Computed values

With r2SCAN+rVV10, we obtain for Y8P3Te3Se (#166) a states at Fermi level with spin-orbit coupling of 0.38 per eV per atom. With r2SCAN, we obtain for AgZnSn (C2/m) a states at Fermi level with spin-orbit coupling of 0.29 per eV per atom.